DFT results

When GeO2-doped HfO2 glass (8 mol% GeO2) is calculated with r2SCAN+rVV10 (remark: a learned potential made the glass), the density is 9.072 g/cm³, the Young's modulus is 143 GPa, the mean coordination of the cations is 6.28, the mean bond length is 2.088 Å and the formation energy is -3.57 eV/atom.